| compound | space group | theory | formation energy [eV/atom] |
|---|---|---|---|
| AgIr$_{3}$Y$_{4}$ | P4/mmm, #123 | r2SCAN meta-GGA | -0.74 |
| YSrSi$_{3}$ | Cmcm, #63 | r2SCAN meta-GGA | -0.58 |
| La3Hf2N6 | I4/mmm | r2SCAN meta-GGA | -1.60 |
| Li$_{6}$Zn$_{3}$B$_{4}$O$_{12}$ | P$\bar{1}$, #2 | r2SCAN meta-GGA | -2.31 |
| PtRh$_{2}$Co$_{2}$ | C2/m, #12 | r2SCAN meta-GGA | -0.02 |
| NaAg2InBr6 | R3 | r²SCAN+rVV10 | -0.91 |
| Cu$_{2}$PtIr | R$\bar{3}$m, #166 | r2SCAN meta-GGA | -0.04 |
| ZnHgTe$_{2}$ | R3m, #160 | r²SCAN+rVV10 | -0.33 |
| MoTi$_{4}$Ge$_{3}$ | I4/mcm, #140 | r2SCAN meta-GGA | -0.66 |
| Ga$_{3}$MnSc$_{2}$ | P6$_{3}$/mmc, #194 | r2SCAN meta-GGA | -0.57 |
| Fe3NiN | Pm-3m | r2SCAN meta-GGA | -0.05 |
| Sr$_{2}$BaO | Fd$\bar{3}$m, #227 | r²SCAN+rVV10 | -1.37 |
| NbLaSr$_{2}$O$_{6}$ | C2/m, #12 | r2SCAN meta-GGA | -3.27 |
| Zn$_{2}$Ti$_{3}$O | P4$_{1}$32, #213 | r2SCAN meta-GGA | -1.15 |
| PaHg$_{2}$AgI$_{6}$ | P$\bar{3}$m1, #164 | r²SCAN+rVV10 | -0.63 |
| InIrZr$_{6}$ | R$\bar{3}$, #148 | r2SCAN meta-GGA | -0.37 |